crystal	space group	case	functional	remark	result
Mg2In3Ga4	P-1	-	r2SCAN	-	Ga–Ga nearest-neighbor distance 2.62 Å; shortest In–Ga distance 2.79 Å; shortest Mg–Ga distance 2.80 Å
LaCoAl4Si2	P4/mmm	-	r2SCAN	-	mean La Bader volume 21.3 Å³; mean Co Bader volume 31.5 Å³; mean Al Bader volume 8.4 Å³; mean Si Bader volume 26.2 Å³
Dy2Al3Ge4	Cmce	-	r2SCAN	-	number of 4p electrons per germanium atom in filled states 3.0; band center ε_4p − E_F of occupied Ge states -3.57 eV
La5BiTe4	I4/mmm	-	r2SCAN+rVV10	-	La-5d N(E_F) per eV per La atom 0.87; La-4f N(E_F) per eV per La atom 0.21; Bi-6s N(E_F) per eV per Bi atom 0.003; Bi-6p N(E_F) per eV per Bi atom 0.094; Te-5s N(E_F) per eV per Te atom 0.004; Te-5p N(E_F) per eV per Te atom 0.071
Cs2Ac2NpSe6	C2/m	-	r2SCAN+rVV10	-	conduction-band effective mass 13.00 mₑ
C4H4CuN3O3	Pnma	-	r2SCAN+rVV10 shifted to the HSE06 gap	-	calculated blueshift of the absorption onset from the bandgap 0.23 eV; lowest photon energy with direct absorption coefficient α_dir ≥ 10 μm⁻¹ 2.63 eV; α at 589 nm (direct transitions only) 0.00 per μm; ideal PCE at 0.5 μm absorber thickness (direct transitions only) 13.4 %
Ba5SrMg6	Immm	-	r2SCAN	-	average partial charge on barium by Bader partitioning 0.90 e; average partial charge on strontium by Bader partitioning 1.14 e; average partial charge on magnesium by Bader partitioning -0.94 e
C8H20AlN3	P-1	-	r2SCAN+SOC	-	spin-orbit-induced spin splitting in the valence band 0.00 meV; valence-band spin-splitting strength α_v 0.00 eV Å; SOC-induced conduction-band spin splitting 0.00 meV; k-linear conduction-band spin-splitting coefficient 0.00 eV Å
TmNi4B	P6/mmm	-	r2SCAN	-	bulk elastic modulus 181 GPa
Mg2Rh12P7	P-6	-	r2SCAN	-	mean Mg Bader volume 6.0 Å³; mean Rh Bader volume 15.6 Å³; mean P Bader volume 13.5 Å³
MgZr2Zn2	P4/mbm	-	r2SCAN	metallic, and in good metals electrons carry most of the heat	bulk/shear modulus ratio 1.88; speed of longitudinal sound waves 5.32 km s⁻¹; shear wave velocity 2.97 km s⁻¹; mean sound speed 3.30 km s⁻¹; Debye temperature θ_D 367 K; minimal lattice thermal conductivity (k_min) 0.87 W/mK
Ba6RhPtAg	P-31c	-	r2SCAN	-	mean Ba Bader volume 43.5 Å³; mean Rh Bader volume 44.6 Å³; mean Pt Bader volume 45.4 Å³; mean Ag Bader volume 57.1 Å³
Ca2PdGa3Al4	P-4m2	-	r2SCAN	-	number of 4d electrons per palladium atom in filled states 9.4; band center ε_4d − E_F of occupied Pd states -3.57 eV; number of 4s electrons per gallium atom in filled states 1.1; band center ε_4s − E_F of occupied Ga states -6.99 eV; number of 4p electrons per gallium atom in filled states 2.6; band center ε_4p − E_F of occupied Ga states -3.10 eV
ScAgSi	Pnma	-	r2SCAN	-	optical absorption per unit volume of a small spherical particle in water between 400 and 700 nm 14 μm²/μm³; optical absorption per unit volume of a small spherical particle in water between 700 and 1350 nm 3.1 μm²/μm³
Ca2Cr3O8	P-1	-	r2SCAN+U	-	effective mass of holes at 13° to the b-axis 1.8 mₑ; effective mass of holes at 8° to the ab-plane normal 6.2 mₑ; hole mass 11° off the a-axis 8.5 mₑ
Mg3Pt4Al	P4/mmm	-	r2SCAN	-	reflectivity at 450 nm 55 %; reflectivity at 550 nm 56 %; reflectivity at 633 nm 62 %; reflectivity at 650 nm 63 %
CuPtF6	P-1	-	r2SCAN	-	effective mass m_n* for electrons 20° away from the c axis 7.1 mₑ; m_e* at 40° from b 15 mₑ; electron effective mass at 25° from the normal to the bc plane 23 mₑ
La4Ag3Zn2	P-3m1	-	r2SCAN	-	interband ε_2 at 0.5 eV 86; interband ε_2 at 0.75 eV 58; interband ε_2 at 1 eV 29; interband ε_2 at 1.25 eV 28; interband ε_2 at 1.5 eV 28; interband ε_2 at 2 eV 19
MnVCl6	P1	-	HSE06	-	calculated smallest direct band-gap energy E_g,dir 1.53 eV
Na3AuO2	P4_2/mnm	-	r2SCAN	-	bulk elastic modulus 44 GPa
Y6Bi3Sb2Te	C2/m	121Sb Mössbauer effect	r2SCAN+rVV10	-	isomeric shift of Sb referred to InSb 1.59 mm/s; Sb Mössbauer quadrupole coupling constant e²qQ 0.43 mm/s; antimony electric field gradient (V_zz) -0.99 ×10²¹ V/m²; EFG asymmetry parameter η at the Sb site 0.70
ZnAt2O6	P2_1	-	r2SCAN	-	atomic volume 14.2 Å3/atom
Y2PtSn2	C2/m	-	r2SCAN	-	Y-4d N(E_F) per eV per Y atom 0.85; Pt-5d N(E_F) per eV per Pt atom 0.20; Sn-5s N(E_F) per eV per Sn atom 0.025; Sn-5p N(E_F) per eV per Sn atom 0.29
C12H20Cl2CuN4O12	P-1	-	r2SCAN+rVV10	-	number of 2p electrons per nitrogen atom in filled states 3.2; N 2p-band center vs. VBM (occupied states) -5.39 eV; number of 1s electrons per hydrogen atom in filled states 0.6; H 1s-band center vs. VBM (occupied states) -5.29 eV; number of 3d electrons per copper atom in filled states 9.3; Cu 3d-band center vs. VBM (occupied states) -2.40 eV